Calculated properties

We ran diffusion Monte Carlo on cohesion (with LDA's fixed nodes) on π-YBO₃ and found that its DMC cohesive energy is 7.25 eV/atom. When Sr₂OIF (#67) is calculated with diffusion Monte Carlo on cohesion (with LDA's fixed nodes), the DMC cohesive energy is 4.77 eV/atom. We ran diffusion Monte Carlo on cohesion (with LDA's fixed nodes) on ScHSe (#187) and found that its DMC cohesive energy is 4.30 eV/atom. When Li2ZrCl6 (R-3) is calculated with diffusion Monte Carlo on cohesion (with LDA's fixed nodes), the DMC cohesive energy is 4.03 eV/atom. We ran diffusion Monte Carlo on cohesion (with LDA's fixed nodes) on cubic perovskite BaZrO₃ and found that its DMC cohesive energy is 6.87 eV/atom. When β-Ca₃Al₂N₄ is calculated with diffusion Monte Carlo on cohesion (with LDA's fixed nodes), the DMC cohesive energy is 4.85 eV/atom. When Nowotny–Juza LiZnN is calculated with diffusion Monte Carlo on cohesion (with LDA's fixed nodes), the DMC cohesive energy is 3.06 eV/atom. When Ca₇Zr₃Sb₂O₁₈ (#143) is calculated with diffusion Monte Carlo on cohesion (with LDA's fixed nodes), the DMC cohesive energy is 5.96 eV/atom. We ran diffusion Monte Carlo on cohesion (with LDA's fixed nodes) on Li₄P₄O₈N₄H₄·4H₂O (#2) and found that its DMC cohesive energy is 4.33 eV/atom. We ran diffusion Monte Carlo on cohesion (with LDA's fixed nodes) on ZrSiO₄ (#141) and found that its DMC cohesive energy is 7.15 eV/atom. We ran diffusion Monte Carlo on cohesion (with LDA's fixed nodes) on Sc₂S₃ (#71) and found that its DMC cohesive energy is 5.51 eV/atom. When Sc2S3 (Fddd) is measured, the cohesive energy is 5.71 eV per atom (heats of formation). When quartz-type BAsO₄ is calculated with diffusion Monte Carlo on cohesion (with LDA's fixed nodes), the DMC cohesive energy is 5.23 eV/atom. When Cs3(TeO3)I (R3m) is calculated with diffusion Monte Carlo on cohesion (with LDA's fixed nodes), the DMC cohesive energy is 3.36 eV/atom. When Mg(ClO₂)₂·6H₂O (#137) is calculated with diffusion Monte Carlo on cohesion (with LDA's fixed nodes), the DMC cohesive energy is 3.31 eV/atom. When tetragonal BaC2 (I4/mmm) is calculated with diffusion Monte Carlo on cohesion (with LDA's fixed nodes), the DMC cohesive energy is 5.80 eV/atom. When alpha-Zr₂N₂S is calculated with diffusion Monte Carlo on cohesion (with LDA's fixed nodes), the DMC cohesive energy is 6.97 eV/atom. When SrI₂ (#62) is calculated with diffusion Monte Carlo on cohesion (with LDA's fixed nodes), the DMC cohesive energy is 3.47 eV/atom. Measurements on SrI2 (Pbca) find a cohesive energy of 225.5 kcal/mol. When Sb₂Te₂O₁₁ (#15) is calculated with diffusion Monte Carlo on cohesion (with LDA's fixed nodes), the DMC cohesive energy is 3.67 eV/atom. We ran diffusion Monte Carlo on cohesion (with LDA's fixed nodes) on orthorhombic antiperovskite Ca₃AsN and found that its DMC cohesive energy is 3.83 eV/atom. When α-AlPO₄ is calculated with diffusion Monte Carlo on cohesion (with LDA's fixed nodes), the DMC cohesive energy is 5.96 eV/atom. We ran diffusion Monte Carlo on cohesion (with LDA's fixed nodes) on orthorhombic I (#64) and found that its DMC cohesive energy is 1.28 eV/atom. Experimentally, it has a cohesive energy of 1.1065 eV per atom (enthalpy of atomization at 298 K, vapor pressure). When LiBeSb (#186) is calculated with diffusion Monte Carlo on cohesion (with LDA's fixed nodes), the DMC cohesive energy is 2.84 eV/atom. When ZrI₄ (#15) is calculated with diffusion Monte Carlo on cohesion (with LDA's fixed nodes), the DMC cohesive energy is 3.34 eV/atom. Experimentally, ZrI4 (phase not stated) has a cohesive energy of 3.13 eV per atom (heats of formation). We ran diffusion Monte Carlo on cohesion (with LDA's fixed nodes) on Se2S (C2) and found that its DMC cohesive energy is 2.52 eV/atom.